DFT results

HSE06+SOC predicts that Al<sub>0.3125</sub>Ga<sub>0.6875</sub>As<sub>0.4375</sub>P<sub>0.5625</sub>/InGaP (In content 18.75%), coherently strained to (001)-oriented In<sub>0.1875</sub>Ga<sub>0.8125</sub>P has a conduction band offset (In<sub>0.1875</sub>Ga<sub>0.8125</sub>P relative to Al<sub>0.3125</sub>Ga<sub>0.6875</sub>As<sub>0.4375</sub>P<sub>0.5625</sub>) of 0.104 eV, a valence band offset (Al<sub>0.3125</sub>Ga<sub>0.6875</sub>As<sub>0.4375</sub>P<sub>0.5625</sub> relative to In<sub>0.1875</sub>Ga<sub>0.8125</sub>P) of 0.072 eV, a calculated band gap E<sub>g</sub> of Al<sub>0.3125</sub>Ga<sub>0.6875</sub>As<sub>0.4375</sub>P<sub>0.5625</sub> of 2.025 eV and a calculated band gap E<sub>g</sub> of In<sub>0.1875</sub>Ga<sub>0.8125</sub>P of 2.201 eV. HSE06+SOC predicts that SiGe (Ge content 15.625%)/SiGe (Ge content 50%), coherently strained to (110)-oriented Si has a conduction band offset (Si<sub>0.5</sub>Ge<sub>0.5</sub> relative to Si<sub>0.84375</sub>Ge<sub>0.15625</sub>) of 0.068 eV, a valence band offset (Si<sub>0.84375</sub>Ge<sub>0.15625</sub> relative to Si<sub>0.5</sub>Ge<sub>0.5</sub>) of -0.368 eV, a calculated band gap E<sub>g</sub> of Si<sub>0.84375</sub>Ge<sub>0.15625</sub> of 0.993 eV and a calculated band gap E<sub>g</sub> of Si<sub>0.5</sub>Ge<sub>0.5</sub> of 0.693 eV.